Within r2SCAN+rVV10, BiCa3N in P63/mmc is found to have a calcium electric field gradient (Vzz) of 3.54 ×10²¹ V/m², an EFG asymmetry (Ca) of 0.05, a magnitude of e²qQ/h at the Ca site of 3.50 MHz, a highest nuclear quadrupole resonance frequency of calcium of 0.749 MHz, a bismuth electric field gradient (Vzz) of 22.5 ×10²¹ V/m² and an EFG asymmetry (Bi) of 0.00. Ta4AlTe8 in F-43m was studied in r2SCAN+rVV10, where its aluminum electric field gradient (Vzz) equals 0.00 ×10²¹ V/m², its tantalum electric field gradient (Vzz) equals 1.90 ×10²¹ V/m², its EFG asymmetry (Ta) equals 0.00, its magnitude of e²qQ/h at the Ta site equals 146 MHz and its highest nuclear quadrupole resonance frequency of tantalum equals 31.2 MHz. Within r2SCAN meta-GGA, FeNb3 in P21/m is found to have an iron electric field gradient (Vzz) of 4.34 ×10²¹ V/m² and an EFG asymmetry (Fe) of 0.09. Within r2SCAN+rVV10, AlH2P3O10·2H2O in P2/c is found to have an aluminum electric field gradient (Vzz) of 0.57 ×10²¹ V/m², an EFG asymmetry (Al) of 0.26, a magnitude of e²qQ/h at the Al site of 2.02 MHz and a highest nuclear quadrupole resonance frequency of aluminum of 0.597 MHz. Sc3GeC in Pm-3m was studied in r2SCAN meta-GGA, where its scandium electric field gradient (Vzz) equals -12.6 ×10²¹ V/m², its EFG asymmetry (Sc) equals 0.00, its magnitude of e²qQ/h at the Sc site equals 66.8 MHz, its highest nuclear quadrupole resonance frequency of scandium equals 14.3 MHz, its germanium electric field gradient (Vzz) equals 0.00 ×10²¹ V/m² and its carbon electric field gradient (Vzz) equals 0.00 ×10²¹ V/m². Na5TeO6 in C2/m was studied in r2SCAN meta-GGA, where its tellurium electric field gradient (Vzz) equals 0.78 ×10²¹ V/m² and its EFG asymmetry (Te) equals 0.70. Within r2SCAN meta-GGA, AgGa4Sn in C2/m is found to have a silver electric field gradient (Vzz) of 2.91 ×10²¹ V/m², an EFG asymmetry (Ag) of 0.80, a tin electric field gradient (Vzz) of -6.20 ×10²¹ V/m² and an EFG asymmetry (Sn) of 0.67. CuAu3GaAl in P21/m was studied in r2SCAN meta-GGA, where its copper electric field gradient (Vzz) equals -1.03 ×10²¹ V/m², its EFG asymmetry (Cu) equals 0.72, its magnitude of e²qQ/h at the Cu site equals 5.48 MHz, its highest nuclear quadrupole resonance frequency of copper equals 2.97 MHz, its gallium electric field gradient (Vzz) equals -3.19 ×10²¹ V/m² and its EFG asymmetry (Ga) equals 0.17. Mo4Zr9Si in P63/mmc was studied in r2SCAN meta-GGA, where its silicon electric field gradient (Vzz) equals -1.84 ×10²¹ V/m² and its EFG asymmetry (Si) equals 0.00. Within r2SCAN meta-GGA, HfSr4N4 in P-1 is found to have a hafnium electric field gradient (Vzz) of -16.6 ×10²¹ V/m², an EFG asymmetry (Hf) of 0.51, a magnitude of e²qQ/h at the Hf site of 1352 MHz and a highest nuclear quadrupole resonance frequency of hafnium of 282 MHz. CuBa4 in Pm-3m was studied in r2SCAN meta-GGA, where its copper electric field gradient (Vzz) equals 0.00 ×10²¹ V/m². Within r2SCAN+rVV10, LaK2CsI6 in R3 is found to have a cesium electric field gradient (Vzz) of 3.85 ×10²¹ V/m², an EFG asymmetry (Cs) of 0.00, a magnitude of e²qQ/h at the Cs site of 0.319 MHz, a highest nuclear quadrupole resonance frequency of cesium of 0.068 MHz, a lanthanum electric field gradient (Vzz) of -2.12 ×10²¹ V/m² and an EFG asymmetry (La) of 0.00. YRuCu in Imma was studied in r2SCAN meta-GGA, where its copper electric field gradient (Vzz) equals -5.37 ×10²¹ V/m², its EFG asymmetry (Cu) equals 0.08, its magnitude of e²qQ/h at the Cu site equals 28.6 MHz and its highest nuclear quadrupole resonance frequency of copper equals 14.3 MHz. Within r2SCAN+rVV10, RuAgH2Cl8 in P-1 is found to have a silver electric field gradient (Vzz) of 4.37 ×10²¹ V/m², an EFG asymmetry (Ag) of 0.51, a ruthenium electric field gradient (Vzz) of 3.48 ×10²¹ V/m², an EFG asymmetry (Ru) of 0.42, a magnitude of e²qQ/h at the Ru site of 38.7 MHz and a highest nuclear quadrupole resonance frequency of ruthenium of 11.2 MHz. Within r2SCAN meta-GGA, Ga12NbMg6 in R-3 is found to have a magnesium electric field gradient (Vzz) of 0.34 ×10²¹ V/m², an EFG asymmetry (Mg) of 0.84, a magnitude of e²qQ/h at the Mg site of 1.63 MHz, a highest nuclear quadrupole resonance frequency of magnesium of 0.443 MHz, a niobium electric field gradient (Vzz) of -2.02 ×10²¹ V/m² and an EFG asymmetry (Nb) of 0.00. MnZrB2O6 in R-3 was studied in r2SCAN+U, where its oxygen electric field gradient (Vzz) equals -5.74 ×10²¹ V/m², its EFG asymmetry (O) equals 0.84, its magnitude of e²qQ/h at the O site equals 3.55 MHz and its highest nuclear quadrupole resonance frequency of oxygen equals 0.964 MHz.